SevenNet-0 (machine-learned potential) predicts that a two-dimensional crystal of SnZrSe4 (space group P2/m, #10) (number of layers: 1) (remark: doubtful: it includes the strain energy of another functional's geometry) has an energy of formation of -0.9 eV per atom.
PET-OMat-S (machine-learned potential) predicts that the ordered Ga0.6Al0.4As0.6Sb0.4(11-20) surface (space group R3m, #160) (6.2 Å slab) has a surface energy of 0.5 J/m².